First-principles data

PBEsol run on 33R-CSi, +1.6% uniaxial strain along [0001], other dimensions held finished: electron effective mass = 0.50 m₀ [experiment: unstrained CSi (phase not stated): electron mass 0.6 m_e]
PBE run on Au6BiIn2Pd (space group P3m1) finished: electronic density of states near the Fermi level (within about 0.2 eV) = 0.383 states/eV per atom
optB88-vdW run on PbCdH4 (space group P4/mmm) finished: volume = 12.7 Å3/atom
PBEsol run on CoMnSn4 (space group I422) (remark: not the ground state) finished: electronic density of states near the Fermi level (within about 0.2 eV) = 0.726 states/eV per atom, spin polarization P close to the Fermi level = -34.81 %, maximum local spin moment = 2.566 Bohr magnetons
PBEsol run on As4Ca3In2 (space group Pnnm), +1.5% biaxial strain in the (010) plane finished: largest As–ligand distance in the first coordination shell = 3.405 Å, εzz (z normal to the (010) plane) = -0.914 %
PBEsol run on C2Ta3W (space group P-3m1), P-3m1 order with 12% unlike pairs finished: E_form = -0.51 eV/atom
HSE06@PBE run on Ge3N4 (space group P31c) finished: computed VBM–CBM gap = 3.98 eV
vdW-DF2 run on Sn4S3Se2Te3 (space group Pm) finished: electronic density of states near the Fermi level (within about 0.4 eV) = 0.308 states/eV per atom
HSE06 run on SbScSe2Te, 2D sheet finished: computed VBM–CBM gap = 1.62 eV
MACE-MPA-0 (machine-learned potential) run on IrPdSc (space group Imma) finished: volume = 17.2 Å3/atom
PBE run on N8O6ScSi6Y3 (space group Cm), +1% uniaxial strain along [100] finished: computed Eg^dir = 2.938 eV
revPBE run on tetragonal O3PbTi, -2.4% biaxial strain in the (100) plane finished: computed Eg^dir = 2.718 eV